an O vacancy near the interface of amorphous Al2O3 on amorphous InGaZnO4, 6.4 Å into the amorphous InGaZnO4 from interface 1, at a site bonded to 2 In + 2 Zn by TASK (remark: one site in one model; the glass itself may hold the carrier; the defect moves or rebonds away from this site; not converged with the cell's size; a lower structure may be missing; the same calculation in HSE06 missed its lab check) -> E_t − E_v (+2/0), a-InGaZnO4 2.47 eV
N on O's site near the interface of amorphous SiO2 on amorphous InGaZnO4 (model 2), 3.5 Å into the amorphous InGaZnO4 from interface 1 by TASK (remark: one site in one model; a metastable level in HSE06; the same calculation in HSE06 missed its lab check) -> E_t − E_v (+1/0), a-InGaZnO4 0.21 eV, E_t − E_v (0/-1), a-InGaZnO4 0.08 eV
O interstitial near the amorphous HfO2/amorphous InGaZnO4 interface, on the a-InGaZnO4 side, 1.4 Å from interface 1, bonds: 1 O at charge +2, 1 Ga and 3 Zn at charge -2 by HSE (remark: one site in one model; a metastable level; the glass itself may hold the carrier; includes a wider rearrangement of the stack; the defect moves or rebonds away from this site; this method missed its lab check) -> E_t − E_v (0/-1), a-InGaZnO4 2.55 eV, E_CBM(a-InGaZnO4) − ε(0/-1) 0.07 eV, E_t − E_v (0/-1), a-HfO2 2.30 eV, E_CBM(a-HfO2) − ε(0/-1) 3.26 eV, E_t − E_v (-1/-2), a-InGaZnO4 1.86 eV, E_CBM(a-InGaZnO4) − ε(-1/-2) 0.77 eV